DFT results

| crystal | symmetry | method | result |
|---|---|---|---|
| 1T-nickel ditelluride | - | r2SCAN+rVV10 | charge-current spin polarization Pj (majority spin positive) 0.0 %; √⟨v_F²⟩ 6.34 10⁵ m/s; lowest plasma frequency ωp along any direction 4.83 eV; ρλ product 14.0 10⁻¹⁶ Ω m²; ρλ figure of merit along the optimum axis 13.6 10⁻¹⁶ Ω m²; product of bulk resistivity and mean free path along the least favourable axis 14.2 10⁻¹⁶ Ω m² |
| Al1 Hf3 N1 | No. 63 | r2SCAN+rVV10 | charge-current spin polarization Pj (majority spin positive) 0.0 %; √⟨v_F²⟩ 4.65 10⁵ m/s; lowest plasma frequency ωp along any direction 1.90 eV; ρλ product 15.5 10⁻¹⁶ Ω m²; ρλ figure of merit along the optimum axis 8.2 10⁻¹⁶ Ω m²; product of bulk resistivity and mean free path along the least favourable axis 56.3 10⁻¹⁶ Ω m² |
| Nb1 O4 Sr2 | No. 123 | r2SCAN+rVV10 | charge-current spin polarization Pj (majority spin positive) 0.0 %; √⟨v_F²⟩ 5.89 10⁵ m/s; lowest plasma frequency ωp along any direction 0.31 eV; ρλ product 29.0 10⁻¹⁶ Ω m²; ρλ figure of merit along the optimum axis 19.4 10⁻¹⁶ Ω m²; largest principal plasma frequency 3.90 eV |
| LaZnSn | P63/mmc | r2SCAN+rVV10 | charge-current spin polarization Pj (majority spin positive) 0.0 %; √⟨v_F²⟩ 4.23 10⁵ m/s; lowest plasma frequency ωp along any direction 1.38 eV; ρλ product 80.5 10⁻¹⁶ Ω m²; ρλ figure of merit along the optimum axis 70.9 10⁻¹⁶ Ω m²; product of bulk resistivity and mean free path along the least favourable axis 110.3 10⁻¹⁶ Ω m² |
| As1 Ru1 Zr1 | No. 189 | r2SCAN+rVV10 | charge-current spin polarization Pj (majority spin positive) 0.0 %; √⟨v_F²⟩ 2.33 10⁵ m/s; lowest plasma frequency ωp along any direction 1.78 eV; ρλ product 16.5 10⁻¹⁶ Ω m²; ρλ figure of merit along the optimum axis 7.9 10⁻¹⁶ Ω m²; product of bulk resistivity and mean free path along the least favourable axis 36.8 10⁻¹⁶ Ω m² |
| I2 Li1 Ru1 Y2 | No. 164 | r2SCAN+rVV10 | charge-current spin polarization Pj (majority spin positive) 0.0 %; √⟨v_F²⟩ 4.01 10⁵ m/s; lowest plasma frequency ωp along any direction 0.42 eV; ρλ product 33.3 10⁻¹⁶ Ω m²; ρλ figure of merit along the optimum axis 22.5 10⁻¹⁶ Ω m²; largest principal plasma frequency 3.02 eV |
| Ge1 Ir1 Y1 | No. 62 | DFT (r2SCAN) | charge-current spin polarization Pj (majority spin positive) 0.0 %; lowest plasma frequency ωp along any direction 2.11 eV; largest principal plasma frequency 2.92 eV; ρλ product 29.8 10⁻¹⁶ Ω m²; ρλ figure of merit along the optimum axis 23.1 10⁻¹⁶ Ω m²; product of bulk resistivity and mean free path along the least favourable axis 40.4 10⁻¹⁶ Ω m² |
| RbGa3Ge3Te2 | Amm2 | DFT (r2SCAN) | charge-current spin polarization Pj (majority spin positive) 0.0 %; lowest plasma frequency ωp along any direction 1.00 eV; largest principal plasma frequency 3.96 eV; ρλ product 31.2 10⁻¹⁶ Ω m²; ρλ figure of merit along the optimum axis 18.8 10⁻¹⁶ Ω m²; product of bulk resistivity and mean free path along the least favourable axis 266.8 10⁻¹⁶ Ω m² |